r2SCAN with HSE06 band edges gives P vacancy in Be2SnGeP4 [I-4] an unpaired electron number in the q = +1 state of 0.00, an unpaired electron number in the q = 0 state of 1 and an unpaired electron number in the q = -1 state of 0.00.
r2SCAN with HSE06 band edges predicts that the S vacancy in Ga2CaS4 [Fddd] (Wyck. 32h, x/a = 0.0, y/b = 0.25, z/c = 0.67) (remark: further charges may be stable) has an unpaired electron number in the q = +2 state of 0.00, an unpaired electron number in the q = 0 state of 0.00, an unpaired electron number in the q = -1 state of 1 and an unpaired electron number in the q = -2 state of 0.00.